Compound & Case & Method & Remark & Result \\
\hline
methyl-terminated OSG (SiCOH) with Me/Si ≈ 0.67 (Si$_{27}$C$_{18}$O$_{45}$H$_{54}$ cell) & one Ar atom, in the limiting constriction of one cell, whose centre lies 1.71 Å from the nearest atom of the undistorted network, shortest contact 2.58 Å for Ar···H & PBE0-D3(BJ) on r2SCAN+rVV10 geometries & not checked against measurements; the glass is a bond-switching model & permeation barrier (highest point on the lowest-barrier path through the glass, relative to the free gas) -0.02 eV; percolation barrier for diffusion through the glass, measured from the deepest site 0.16 eV \\
gas-phase reaction WOCl4(NHMe2) → WOCl4 + HNMe2 & - & r2SCAN-D4//PBE0-D3(BJ) & this method missed its lab check & BDE_298 93.8 kJ mol⁻¹ \\
Si–C bond cleavage in the SiC or SiCO cluster model SiF$_{3}$-CH$_{2}$SiH$_{3}$ by F⁻ in aqueous solution & 3 additional explicit water molecules, 1 M etchant, associative pathway, not the lowest path found & DLPNO-CCSD(T)/CBS//B3LYP-D4 plus ωB97M-V/SMD solvation & this method missed its lab check; rough, as a constrained structure stands in for a saddle & activation free energy at 25 °C (largest rise from the reactants or any earlier minimum) 135.0 kJ mol⁻¹ \\
bare α-Al2O3(0001) & surface O atom (bonded to 3 Al, and to Zr of the adsorbate; 0.1 Å below the adsorbate-free surface's top heavy atom; one of 3 alike) beside reacted ZrCp(NMe2)3 (split into C6H18N3Zr (on Al and O) and C5H5 (on Al)), coverage 0.73 per nm² & r2SCAN on r2SCAN+rVV10 geometries & other products may be lower & atoms-in-molecules (AIM) charge on O in the ground state -1.60 e; atoms-in-molecules (AIM) charge on O with the core vacancy present and its charge counted -0.94 e; spread of the O 1s initial-state shifts across like atoms (highest minus lowest) 0.18 eV \\
amorphous InGaZnO4 & reaction In-O + H2O → In-OH + H-O of one molecule with one In-O bond, at one 2.09 Å bond picked as typical, with the attacked In bonded to 5 O, and the leaving O to 1 Ga, 1 Zn and 1 In at angles of 102° and 137° to the bond & PBE0-D3(BJ) on r2SCAN+rVV10 geometries & the same calculation in r2SCAN+rVV10 missed its lab check on reaction energies; a learned potential made the glass; other bonds change too; the search is unsure in glasses with a metal; the attacked bond doesn't fully break; the search may have missed a lower form & ΔE$_{rxn}$ (vs. free molecule + empty glass, negative = favourable) 1.21 eV \\
amorphous ternary oxide containing gallium and zinc in a mole ratio of 1 to 5 & Zn atom (bonded to 4 O; 3.46 Å from the defect) at an O vacancy holding one H (charge -1; as H on metal; the missing O was bonded to 4 Zn; nearest metals Zn at 1.4 Å, Zn at 1.6 Å, Zn at 1.8 Å, Zn at 2.2 Å and Zn at 3.6 Å) & r²SCAN & such values missed their lab check; a learned potential made the glass; metals trap two of the electrons, and in HSE06 such forms are almost never as stable as charge +1 & ⁶⁷Zn C_Q -15.0 MHz; quadrupolar asymmetry parameter η$_{Q}$ 0.62 \\
clean molybdenum (110) surface & reaction Mo(NtBu)2(NMe2)2 → Mo(NtBu)(NMe2)2* + NtBu* (Mo(NtBu)2(NMe2)2 = bis(tert-butylimido)bis(dimethylamido)molybdenum) at a full inhibitor layer of (dimethylamino)trimethylsilane (bound by SiMe3(NMe2) → SiC5H14N* + ½ H2; 2.0 per nm²), less one molecule per cell,, supercell area 1.54 nm², p$_{gas}$ = 10 Pa & transition-state theory on optB88-vdW//r2SCAN+rVV10 & not checked against measurements; the inhibitors move aside, over an unknown barrier; the product can fall back, so it assumes a further step that takes 1 s; with estimated vibrations & base-10 logarithm of the per-site net rate in s⁻¹ at 150 °C, assuming no competing reactions 1.6; base-10 logarithm of the per-site net rate in s⁻¹ at 250 °C, assuming no competing reactions 1.3; base-10 logarithm of the per-site net rate in s⁻¹ at 350 °C, assuming no competing reactions 1.1 \\
gaseous Ca(O2CH)2 & name: bis(formato)calcium & binary-encounter-Bethe (BEB) theory on Hartree-Fock orbitals with an ωB97M-V threshold & not checked against measurements & total electron impact ionisation cross-section at 100 eV 11.2 Å²; total electron impact ionisation cross-section at 200 eV 9.54 Å²; total electron impact ionisation cross-section at 500 eV 5.94 Å²; total electron impact ionisation cross-section at 1000 eV 3.69 Å² \\